Simulation summary

wurtzite AlN, N-site vacancy next to Li on the Al site, charge +2, spin 1/2, about Cs symmetry, nucleus: Al with 4 N at 1.87 to 1.88 Å, 1.88 Å from the atom with the most spin / HSE06 (remark: the isotropic part lacks core polarization) / ²⁷Al principal hyperfine constant Aii (smallest in magnitude) -25.8 MHz / principal ²⁷Al hyperfine coupling of second-largest magnitude -29.3 MHz / largest-magnitude principal component of A(²⁷Al) -30.3 MHz